DFT results

[HSE06] cubic GaAs, chromium dopant on a gallium site (remark: this method missed its lab check on levels): emission FWHM at room temperature for electron capture in charge state 0 = 0.22 eV
[PBEsol on HSE06 geometries] α-quartz SiO2 [P3221, #154], boron dopant on a silicon site, charge +1, spin 1, about C2 symmetry, nucleus: Si with 4 O at 1.59 to 1.69 Å, 1.69 Å from the atom with the most spin, mean of 2 alike (remark: a lower, rearranged state exists; HSE06, which gave the structure, may spread the hole too far; the isotropic part lacks core polarization): ²⁹Si isotropic hyperfine coupling constant = 8.78 MHz, anisotropic ²⁹Si hyperfine constant b (A∥ = a + 2b) = -0.32 MHz
[ωB97M-V//ωB97X-D3(BJ)] electron-attachment-induced cleavage of vapor-phase CuCl(CO) into neutral Cu(CO) and the atomic chlorine anion (remark: not checked against measurements): minimum energy thermochemically required for the reaction at 0 K = 1.48 eV
[ωB97M-V//r2SCAN+rVV10] a-Ta2O5 with an OH site density of 4.7 sites/nm², reaction O-H* + Hf(NMe2)4 → O-Hf(NMe2)3* + HNMe2 (Hf(NMe2)4 = tetrakis(dimethylamido)hafnium) at a full inhibitor layer of butanethiol (bound by BuSH + OH* → C4H9S* + H2O; 3.1 per nm²), 1.27 nm² supercell (remark: not checked against measurements; from a constrained structure, not a true saddle; one patch of a glass that a learned potential made; the slab has a lower form): ETS − E(separated reactants) = -0.83 eV, surface reaction barrier starting from the adsorbed state = 1.03 eV
[r2SCAN-D4//rev-vdW-DF2] sublimation Al2(C4H11N2)2(Me)4(s) → Al2(C4H11N2)2(Me)4(g) (C4H11N2 has SMILES CC(C)(C)N[NH-]), molecular crystal, space group Pca21, 4 formula units per primitive cell, hypothetical packing copied from the Ga analogue, an ordered model of a disordered crystal (remark: the same calculation in rev-vdW-DF2 missed its lab check on differences between like compounds): static energy of sublimation ΔE_sub, phonons and molecular vibrations excluded = 108.2 kJ mol⁻¹, latent heat of sublimation at 298 K, estimated by subtracting 2RT from the static energy = 103.2 kJ mol⁻¹, dispersion component (D4) of the static energy of sublimation = 72.4 kJ mol⁻¹
[optB88-vdW//PBE0-D3(BJ)] gas-phase reaction vtms → Si(CH2)(CH3)(CHCH2) + CH4, vtms: vinyltrimethylsilane, SiC5H12 (remark: not checked against measurements): ΔH_298K of reaction = 185.8 kJ mol⁻¹
[TASK on r2SCAN geometries] CdS [P63mc], inversion domain boundary of the type IDB* on (10-10), under 2% tensile biaxial strain in the plane, repeated every 28 Å (remark: not checked against measurements): computed Eg without the fault = 2.602 eV
[r2SCAN] polar o-HfO2 co-doped with cation-site V (3.12%) and anion-site N (1.56%), stress-free, one Hf31VO63N SQS, homogeneous ferroelectric reversal along the tetragonal-mediated path (remark: not checked against measurements; the tetragonal structure is distorted): polarization switching barrier = 75.6 meV per formula unit, energy difference between the reversed and initial states at fixed dopant positions = 2.7 meV per formula unit, spontaneous polarisation along c, taken as half the switched charge = 49.5 μC cm⁻²
[r2SCAN ΔSCF on r2SCAN+rVV10 geometries] NiSi(010) (clean surface, Pnma indexing, b = shortest axis), O atom (in C2H3O; bonded to C, and to Si of the surface) of reacted acetic acid (split into C2H3O (on Ni and Si) and OH (on Si)), at a coverage of 0.89/nm² (remark: not checked against measurements; the thin slab distorts; the surface is metastable, as it has a lower form; other products may be lower): O 1s binding energy shift relative to O bonded to C in gas-phase AcOH (work function of the adsorbate-free surface added) = -2.18 eV, O 1s BE shift, initial-state part (adsorbate-free surface WF added, reference: O bonded to C in gas-phase AcOH) = 1.49 eV, screening term in ΔEB(O 1s) relative to C-bound O in AcOH(g), with the adsorbate-free work function φ added to the Fermi-referenced EB = -3.67 eV
[r2SCAN on PBEsol geometries] Ti5Si3 [P63/mcm, #193], randomly placed Si vacancies, c = 6.2/100 per lattice site, or 17% relative to Si sites only (remark: run without spin, though such a defect may be magnetic): N(EF) = 0.78 states/(eV atom)
[r2SCAN ΔSCF on HSE06 geometries] La-doped HfO2/SiO2 on Si(001), Si atom (bonded to 3 Si at 2.35 to 2.40 Å; 0.0 Å from the defect's centre; 0.4 Å into the Si from the Si/SiO2 interface at the channel's upper face) at a Si dangling bond (backed by three Si) (charge -1; 0.4 Å into the Si from the Si/SiO2 interface at the channel's upper face) in a stack (remark: atoms' shifts narrowly missed their lab check; one small model of the interface; the frozen core made Si's shifts 12% too large in test molecules): silicon 2p core-electron binding energy relative to its average inside the Si with the defect absent = -1.36 eV
[scalar-relativistic ωB97M-V] isolated system of one neutral cobalt atom and one neutral cadmium atom, lowest-lying state found, classical elastic scattering, repulsive part of the interaction, vs. relative kinetic energy (remark: not checked against measurements): cross section for momentum transfer at an energy of 100 eV = 4.32 Å², cross section for momentum transfer at an energy of 300 eV = 2.65 Å², cross section for momentum transfer at an energy of 1000 eV = 1.43 Å², cross section for momentum transfer at an energy of 3000 eV = 0.774 Å²
[RPBE ΔSCF on r2SCAN+rVV10 geometries] pristine copper (111) substrate, C atom (bonded to H, O and C) of intact adsorbed MeCHO, at a coverage of 1.14/nm²: Fermi-referenced C 1s XPS binding energy calibrated to a single measured peak = 285.68 eV
[rev-vdW-DF2] cyclic adsorbate cyclo[C(CH2CH3)CH2CH2CHCHCH] on a Ru(10-15) slab: ΔE_ZPE upon adsorption = -0.04 eV, q_ads (Bader) = -0.26 e, work function shift on adsorption at 1 adsorbate per 1.35 nm² = -0.71 eV, wavenumber of the stiffest harmonic adsorbate mode = 3055 cm⁻¹
[PBEsol ΔSCF on HSE06 geometries] model 2 of the amorphous SiO2/amorphous InGaZnO4 heterostructure, Si atom (bonded to 4 O at 1.57 to 1.77 Å; 2.1 Å from the defect's centre; 5.9 Å into the amorphous SiO2 from the interface) at an O vacancy (charge +2; 4.4 Å into the amorphous SiO2 from the interface) in a stack (remark: atoms' shifts narrowly missed their lab check; one small model of the interface; not converged with the cell's size; a final state kept from drawing electrons into an empty level; the frozen core made Si's shifts 12% too large in test molecules): Si 2p CLS vs. mean BE inside defect-free a-SiO2 = 2.32 eV, ΔE_init(Si 2p) relative to the mean binding energy inside defect-free a-SiO2 = 2.33 eV, Si 2p CLS, screening part (ref. mean line inside defect-free a-SiO2) = -0.01 eV
[r2SCAN] polar o-ZrO2 with 6.25% of the cations replaced by Ge, film constrained in plane to the (001) net of the polar phase, biaxially strained by -3%, own lowest-energy orientation, alloy modeled by one Zr30Ge2O64 SQS (remark: not checked against measurements): ΔE relative to the polar Pca2_1 film = -48.3 meV per formula unit
[r2SCAN-D4//ωB97X-D3(BJ)] gas-phase dissociative ionization e⁻ + InMe2(NMe2) → InMe(NMe2) + CH3⁺ + 2 e⁻ (remark: not checked against measurements): minimum energy thermochemically required for the reaction at 0 K = 12.59 eV
[r2SCAN+rVV10//rev-vdW-DF2] CH2CHCH2* dissociation into CH2CH* and CH2* on the Co/Si-terminated CoSi(100) surface (remark: the same calculation in rev-vdW-DF2 missed its lab check; the barrier may be too low, as DFT didn't follow the whole path; the slab's lower magnetic state isn't used): activation energy (Ea) relative to the adsorbed reactant state = 1.17 eV
[ωB97M-V//ωB97X-D3(BJ)] gas-phase dissociation MgCp(SH)⁺ → Mg(SH)⁺ + Cp (remark: not checked against measurements): dissociation energy (T = 0 K) = 2.17 eV
[ωB97M-V//ωB97X-D3(BJ)] gaseous Si(SiMe3)Cl3, name: trichloro(trimethylsilyl)silane: cation energy change on optimisation from the neutral molecule's geometry = -0.83 eV
[PBE0-D3(BJ)//ωB97X-D3(BJ)] gas-phase dissociative electron attachment e⁻ + TaCl2(OEt) → TaCl2 + OEt⁻ (remark: not checked against measurements; a ground state's spin is unsure): minimum energy thermochemically required for the reaction at 0 K = 3.38 eV
[HSE06] InGaZnO4 [P2/m], Ag on Ga's site, with its cations ordered, net spin 1 μB at charge -1 and 0 μB at charge -2 (remark: such barriers missed their lab check, and real ones can be far lower): classical electron-capture energy barrier from the crossing of the configuration-coordinate curves, initial charge -1 = 0.16 eV, Eb (Marcus), electron capture, q = -1 = 0.16 eV, Marcus barrier for hole capture in charge state -2 = 0.47 eV
[HSE06] hydrogen interstitial close to the amorphous Al2O3/amorphous InGaZn4O7 interface, on the a-Al2O3 side, 3.9 Å from interface 1, bonds: 1 O at charge +1, 2 Al at charge -1 (remark: one site in one model; one charge is only metastable; this method missed its lab check; includes rebonding): Franck–Condon (vertical) transition level from charge 0 to +1, above Ev of a-InGaZn4O7 = 0.30 eV, Franck-Condon relaxation energy in charge state +1 after the vertical transition from 0 = 5.24 eV, mass-weighted structural difference between the equilibrium geometries in charge states +1 and 0 = 11.0 amu^½ Å
[LDA + Landauer transport] Co substituting for Si at the (011) twin boundary in C54 TiSi2, 3.53 solute atoms per square nanometre, a-axis shortest, c-axis longest (remark: the same calculation in r2SCAN missed its lab check on pure metals' clean boundaries; what a magnetic solute adds depends strongly on the functional; the functionals differ on the solute's moment; may not be converged; its magnetic state is unsure): solute-induced increase in specific grain boundary resistance = 1.15 fΩ m², area-specific resistance = 1.94 fΩ m², average electron reflection coefficient = 54.2 %, Landauer–Büttiker conductance per unit area = 0.2795 ×10¹⁵ S/m²
[r2SCAN+rVV10] single Ru adatom on the Ta(110) surface whose outermost layer is one-quarter Cr (remark: this method missed its lab check on metal adatoms; the program warned about an electronic state; the added element's arrangement is assumed): Eb of the adatom relative to the free atom (negative = bound) = -6.693 eV
[r2SCAN on PBEsol geometries] CoSi2 [Fm-3m], randomly placed Co vacancies, 12.1 per 100 lattice sites, or 36% of the Co sites: estimated relative weight of Co states in the Fermi-level PDOS = 61 %, estimated relative weight of Si states in the Fermi-level PDOS = 39 %
[PBEsol] (Mg, Ti)-codoped w-AlN with Mg on 12.5% and Ti on 12.5% of cation sites, fully relaxed, single Al36Mg6Ti6N48 SQS (remark: not checked against measurements): cell parameter a = 3.178 angstrom, c-axis length = 4.986 angstrom
[r2SCAN] Al-terminated θ-CuAl2(001) with a flat, clean surface, single primitive cell in the surface plane, no lateral supercell: Δd12 = -19.5 %
[r2SCAN+rVV10] pristine monoclinic HfO2(-111) slab after adding 1.5 HCl per nm² as adsorbate, 1.31 nm² surface cell (remark: from a provisional projection): average ICOHP of the Cl-Hf bonds for added Cl coordinated to 1 Hf = -3.72 eV, average Cl–Hf ICOBI of added Cl atoms coordinated to 1 Hf = 0.57
[HSE06] c-Si, complex of a substitutional gallium impurity and a substitutional indium impurity, charge -1, spin 1/2, about C3v symmetry, nucleus: Si with 3 Si at 2.34 to 2.35 Å and 1 Ga at 2.37 Å, 2.37 Å from the atom with the most spin, mean of 3 alike (remark: rough, as it's sensitive to the k-mesh; the isotropic part lacks core polarization): smallest-magnitude principal value of the ²⁹Si hyperfine tensor = 0.05 MHz, ²⁹Si hyperfine parameter A2 (principal values ordered by magnitude) = 0.82 MHz, silicon-29 hyperfine interaction along the principal axis of strongest coupling = -6.41 MHz
[a collision-limit estimate on ωB97M(2)//PBE0-D3(BJ)] gas-phase reaction Cd(NEtMe)2 → Cd(NEtMe) + NEtMe (remark: not checked against measurements): log10(k∞,max/s⁻¹) at 200 °C = -5.6, log10(k∞,max/s⁻¹) at 300 °C = -1.1, log10(k∞,max/s⁻¹) at 400 °C = 2.1
[RPBE//r2SCAN+rVV10] glassy HfF4, ligand transfer F* + Hhfac → hfac* + HF, which hands hfac to a top Hf atom (originally bonded to 6 F), 1.39 nm² surface cell (remark: r2SCAN+rVV10 missed its lab check on barriers; a lower path may exist; one site of one small amorphous model; the product has a lower form; the saddle may be that of another motion): max_(i<j) (Ej − Ei) along the reaction path, including desorption = 1.52 eV